Simulation summary

Within DFT (PBEsol), Gd_Ca in Ca2Ru2O7 (space group No. 141) (1 in 8) is found to have a spin polarisation near the Fermi level of 0.25 % and a largest spin moment on one atom of 6.799 μB. MnCoPtAl(110) surface (space group No. 216) (4.2 Å film) was studied in r2SCAN meta-GGA (remark: doubtful), where its spin polarisation near the Fermi level equals -16.80 %. Within HISS, CoIn2(100) surface (space group No. 70) (7.7 Å film) (remark: doubtful) is found to have a spin polarisation near the Fermi level of 8.42 %. A neutral Co interstitial in LaCoNi (space group P-6m2) (24-atom cell) was studied in r2SCAN meta-GGA, where its spin polarisation near the Fermi level equals -36.37 %, its net spin moment of the cell equals 12.5 μB and its largest spin moment on one atom equals 1.627 μB.